Calculated properties

formula & space group & theory & density of electronic states g(E) within roughly 0.2 eV on either side of the Fermi level [states/eV per atom] \\
\hline
orthorhombic La2P & No. 58 & GAM & 1.811 \\